Computed values

Ni$_{3}$Pt (11$\bar{2}$0) [R$\bar{3}$m], 5.2-Å-thick slab by MEAM (force field) => surface energy per unit area 1.96 J/m²
VW4Si3 [I4/mcm], (101) surface, 10.7 Å film by r2SCAN => surface energy per unit area 2.55 J/m²
Sc2S3 [Fddd], (010) surface, 7.7 Å film by r2SCAN => surface energy per unit area 0.57 J/m²
Zn$_{3}$Ti$_{2}$Hf (1 0 1) [P4/mmm], 12.0-Å-thick slab by r2SCAN+SOC (remark: doubtful: it includes the strain energy of another functional's geometry) => surface energy per unit area 2.13 J/m²
MnFeS3 [P21/m], (100) surface, 11.1 Å film by MACE-MPA-0 (machine-learned potential) => surface energy per unit area 0.34 J/m²
beta-GaAgO$_{2}$ (1 0 0), 10.9-Å-thick slab by SCAN+rVV10 (remark: doubtful: it includes the strain energy of another functional's geometry) => surface energy per unit area 1.13 J/m²
GaIr$_{2}$W (1 1 0) [P4/mmm], 10.0-Å-thick slab by PET-OMAD-S (machine-learned potential) => surface energy per unit area 2.62 J/m²
TaPd8 [I4/mmm], (100) surface, 4.1 Å film by EAM (force field) => surface energy per unit area 1.66 J/m²
Y$_{3}$PTe$_{2}$ (10$\bar{1}$0) [P$\bar{3}$m1], 3.6-Å-thick slab by HSE06 (remark: doubtful: it includes the strain energy of another functional's geometry) => surface energy per unit area 0.95 J/m²
IrFeB (1 0 0) [Fdd2], 8.4-Å-thick slab by MACE-MPA-0 (machine-learned potential) => surface energy per unit area 2.19 J/m²
Cs$_{3}$Cl$_{2}$Br (11$\bar{2}$0) [P$\bar{3}$m1], 12.4-Å-thick slab by LDA (remark: doubtful: it includes the strain energy of another functional's geometry) => surface energy per unit area 0.24 J/m²
CuAg$_{4}$ (0 0 1) [C2/c], 6.9-Å-thick slab by r2SCAN+rVV10 (remark: doubtful: it includes the strain energy of another functional's geometry) => surface energy per unit area 1.22 J/m²
Ru2Co2NiAl5 [Amm2], (010) surface, 8.1 Å film by HSE06 (remark: doubtful: it includes the strain energy of another functional's geometry) => surface energy per unit area 2.17 J/m²
Hg$_{5}$BeTe$_{6}$ (0 1 0) [Cm], 13.5-Å-thick slab by PBEsol => surface energy per unit area 0.16 J/m²
Cu$_{4}$Co$_{3}$ (1 0 0) [I4mm], 3.7-Å-thick slab by r2SCAN => surface energy per unit area 2.15 J/m²
CaIr2B2 [Fddd], (010) surface, 4.6 Å film by HSE06 (remark: doubtful: it includes the strain energy of another functional's geometry) => surface energy per unit area 1.99 J/m²